First-principles data

At the RPBE//r2SCAN+rVV10 level, the etch step (*O)3SiF + HCOOH(g) → (*O)2SiF(OCHO) + *OH (HCOOH breaking the Si-O back bond) on amorphous SiO2 with a surface OH density of 4.1 nm⁻² (at the Si that starts bonded to F at 1.59, O at 1.60, O at 1.61 and O at 1.63 Å, whose 1.63 Å bond breaks, 1.45 nm² cell) (remark: r2SCAN+rVV10 missed its lab check on barriers; one patch of a glass that a learned potential made; one site of one small amorphous model; the reference surface relaxed to a lower form; the surface is metastable, as it has a lower form) shows an activation barrier relative to the adsorbed reactants of 1.24 eV, a transition-state energy minus the sum of the isolated reactant energies of 1.20 eV and a reverse barrier height of 1.68 eV.